Computed values

With HSE06, we obtain for Cd on Al's site in luzonite Ga3AlAs4 (space group P-43m) (an ordered alloy) a minimum Cd–As interatomic distance in charge state 0 of 2.56 Å, a magnitude of the Cd displacement from its lattice site for defect charge 0 of 0.04 Å, a minimum Cd–As interatomic distance in charge state -1 of 2.57 Å and a magnitude of the Cd displacement from its lattice site for defect charge -1 of 0.01 Å.